DFT results

Formula & Space group & System & Functional & Remark & Calculated E$_{gap}$ [eV] \\
\hline
CrTi2NbN4 & Cm & spins up-up-down & PBEsol & - & 0.00 \\
magnesium ytterbium tungsten oxide Mg$_{2}$YbWO$_{6}$ & R3, rhombohedral & - & r2SCAN & 4f levels left out & 3.88 \\
BPH$_{5}$Br & Cmc2$_{1}$, orthorhombic & - & r2SCAN+rVV10 & - & 5.13 \\
sodium niobium tungsten oxide NaNbWO$_{6}$ & P$\bar{4}$2$_{1}$m, tetragonal & biaxially strained by -1% in the (001) plane & DD-RSH-CAM & - & 4.96 \\
Cu$_{3}$Ag$_{3}$Sn$_{2}$Bi$_{2}$ intermetallic & Pm, monoclinic & - & HSE06 & - & 0.00 \\
ZnBe$_{2}$BaB$_{2}$O$_{6}$F$_{2}$ & P$\bar{3}$ & - & HSE06 & - & 7.13 \\
Al6MoO12 & R-3 & - & HSE06 & - & 3.93 \\
Zn$_{6}$CAs$_{2}$ & P$\bar{3}$1m, trigonal & 10 GPa & HSE06 & - & 0.00 \\